DFT results

free-standing β-Ga2O3 (001) slab (C2/m phase) with 6 cation layers, indexed on a 12.2 × 3.0 × 5.8 Å cell, 2×1 cell, with 2 H2O taken up on each face per 37 Å² cell by one-shot HSE06 on r2SCAN+rVV10 orbitals and geometries (remark: not checked against measurements) -> energy relative to the bulk β (C2/m) phase and free H2O at 0 K -34.8 meV per cation